DFT results

Q: What does rev-vdW-DF2 give for CH2CCHCCH adsorbed on Al/Rh-terminated RhAl(110)?
A: The ΔZPE of adsorption is 0.07 eV, the net adsorbate charge (Bader partitioning of the electron density) is -1.55 e, the adsorption-induced work function change at a coverage of one adsorbate per 1.01 nm² is -0.53 eV and the largest harmonic frequency of the adsorbed species is 3065 cm^-1.